Simulation summary

Crystal	Symmetry	System	Method	Remark	Electron affinity χ [eV]
AlGa<sub>2</sub>InO<sub>6</sub>	No. 15	(001) face, 10.4 Å film	r²SCAN+rVV10	-	4.80
Ni5O8	C2/m	(100) surface, 9.0 Å film	HSE06	not the ground state	4.30
Cs2MoOF5	-	(100) film, about 10 Å thick ({110} on the underlying cubic axes), with Br for the outermost F	PBEsol	-	4.31
BaScAuSe3	P21/m	(010) surface, 8.1 Å film	r²SCAN	-	3.03
MnCs<sub>2</sub>Br<sub>6</sub>	-	thin (111)-oriented layer, about 12 Å thick (on the ordered crystal's own axes), with K for the outermost Cs	PBEsol	-	5.37
CaLi<sub>2</sub>I<sub>4</sub>	No. 12	(110) face, 4.3 Å film	r²SCAN	-	2.38
V<sub>2</sub>BaF<sub>6</sub>	No. 162	(11-20) face, 5.5 Å film	PBEsol	not the ground state	2.65
ordered Hf<sub>0.6</sub>Ti<sub>0.4</sub>S<sub>2</sub>	No. 12	2D slab, 1 layer	LDA	-	5.89
Sb<sub>6</sub>S<sub>3</sub>Se<sub>2</sub>Te<sub>4</sub>	No. 8	2D slab, 1 layer	rVV10	doubtful	4.69
AuAlS2	C2/c	(001) surface, 5.8 Å film	r²SCAN	-	3.65
ZnBr<sub>2</sub>	No. 122	(110) face, 6.1 Å film	r²SCAN	-	3.41
InSnSe3	P-31m	sheet, 2 layers	LDA	-	5.34
CdFrI<sub>3</sub>	No. 12	(001) face, 12.2 Å film	r²SCAN	-	2.60
hafnon (HfSiO<sub>4</sub>)	-	(110) face, 9.3 Å film	r²SCAN	-	3.14
Zn<sub>2</sub>MgSSe<sub>2</sub>	No. 156	(11-20) face, 4.0 Å film	LDA	-	3.71
Zn<sub>3</sub>S<sub>2</sub>Se	No. 156	(11-20) face, 7.7 Å film	r²SCAN	-	3.40